First-principles data

PBE+U predicts that TiVO₄ (titanium vanadium oxide) (Pmn2₁) (shear strain of +6.75% between the [001] and [100] directions) has a magnetic moment per atom of 0.2 μB/atom.
DFT (PBE) gives LiBaLaHf₃O₉ (P3m1) a calculated density of 7.394 g/cm^3, an average nearest-neighbor distance of 2.137 Å, a lattice constant a of 5.860 Å, a unit-cell edge length c of 7.270 Å and a Ba-site bond length averaged over the 3 nearest neighbours of 2.843 Å.